{"compound": "reaction Ni(CH2CHCH2)2(g) + 3 [Al(CH3)2Cl]2(g) → NiAl(s) + 2 Al(CH2CHCH2)(CH3)2(g) + 3 Al(CH3)Cl2(g) + 5 CH3(g)", "method": "ωB97M(2) with measured sublimation enthalpies and rev-vdW-DF2's formation energy of the solid", "remark": "the same calculation in ωB97M-V missed its lab check", "reaction enthalpy at 298 K [eV]": 12.35}